DFT results

1. orthorhombic O4Sn3Zn in Pmm2, Pmm2 ordering, 45% unlike pairs: r2SCAN+D3(BJ)-ATM energy relative to the Pmm2 order with 35% unlike pairs 0.000 meV/atom